Simulation summary

At the rev-vdW-DF2 level, HfNbTa2Ge2 [Cmcm, No. 63] (remark: doubtful: it includes the strain energy of another functional's geometry) shows an enthalpy of mixing ΔH_mix from the I4/mmm end members HfTaGe and NbTaGe of -6.848 meV/atom.